{"formula": "gaseous Ti(C17H29)(C7H7) (C17H29 has SMILES CC(C)(C)c1cc(C(C)(C)C)[c-](C(C)(C)C)c1, C7H7 has SMILES C1=CC=C[CH-]C=C1)", "case": "from the crystal with space group P21/c, 4 formula units per primitive cell, hypothetical packing copied from the Zr analogue", "xc": "r2SCAN on geometries relaxed in each spin", "energy of the S = 1 state relative to the S = 0 state [kJ mol⁻¹]": 95}